With r2SCAN+rVV10, we obtain for La4Ni6Pt2SiGe7 (I-42m) a density of states within about 0.4 eV of the Fermi level of 0.565 states/eV per atom.